First-principles data

- Sr3GeO5 (space group I4cm): DFT-r2SCAN (remark: signs depend on the cell's orientation) piezo constant e15 0.23 C/m2, piezo constant e31 0.55 C/m2, piezo constant e33 2.09 C/m2
- In<sub>2</sub>Te<sub>3</sub> (indium(III) telluride) (space group Cc): r2SCAN+rVV10 and r2SCAN (remark: signs depend on the cell's orientation) piezo constant e31 0.20 C/m2, piezo constant e32 0.12 C/m2, piezo constant e33 -0.02 C/m2, piezo constant e35 -0.07 C/m2
- BaAg<sub>2</sub>ZrS<sub>4</sub> (space group I222): r2SCAN+rVV10 and r2SCAN (remark: signs depend on the cell's orientation) piezo constant e14 -0.14 C/m2, piezo constant e25 -0.21 C/m2, piezo constant e36 -0.15 C/m2
- CaLaMgNbO<sub>6</sub> (space group Cm): DFT-r2SCAN (remark: signs depend on the cell's orientation) piezo constant e11 0.09 C/m2, piezo constant e12 -0.10 C/m2, piezo constant e13 -0.25 C/m2, piezo constant e15 -0.21 C/m2, piezo constant e24 1.21 C/m2, piezo constant e26 0.59 C/m2
- Zn2MnSbO6 (space group P1): r2SCAN+U and HSE06 (remark: signs depend on the cell's orientation) piezo constant e21 -0.06 C/m2, piezo constant e22 -0.33 C/m2, piezo constant e23 -0.11 C/m2, piezo constant e24 0.35 C/m2, piezo constant e25 0.02 C/m2, piezo constant e26 -0.01 C/m2
- WMoSe<sub>4</sub> (space group P-6m2): r2SCAN+rVV10 and r2SCAN (remark: signs depend on the cell's orientation) piezo constant e22 0.09 C/m2
- AgCd2AlO4 (space group I-42m): DFT-r2SCAN (remark: signs depend on the cell's orientation) piezo constant e14 -0.75 C/m2, piezo constant e36 -0.65 C/m2
- cubic sodium selenoantimonate: r2SCAN+rVV10 and r2SCAN (remark: signs depend on the cell's orientation) piezo constant e14 -0.75 C/m2
- ZnNi<sub>2</sub>IrO<sub>6</sub> (space group R3): r2SCAN+U and HSE06 (remark: signs depend on the cell's orientation) piezo constant e11 -0.44 C/m2, piezo constant e14 -0.08 C/m2, piezo constant e15 -0.94 C/m2, piezo constant e22 -0.96 C/m2, piezo constant e31 -0.75 C/m2, piezo constant e33 -0.27 C/m2
- Sm<sub>3</sub>Si<sub>6</sub>N<sub>11</sub> (space group P4bm): DFT-r2SCAN (remark: signs depend on the cell's orientation) piezo constant e15 -0.62 C/m2, piezo constant e31 -0.42 C/m2, piezo constant e33 -1.49 C/m2
- Mg2CdZnS4 (space group I-42m): DFT-r2SCAN (remark: signs depend on the cell's orientation) piezo constant e14 -0.26 C/m2, piezo constant e36 -0.28 C/m2
- RbCO<sub>2</sub>N<sub>5</sub> (space group Cc): DFT-r2SCAN (remark: signs depend on the cell's orientation) piezo constant e31 -0.04 C/m2, piezo constant e32 -0.01 C/m2, piezo constant e33 0.02 C/m2, piezo constant e35 0.00 C/m2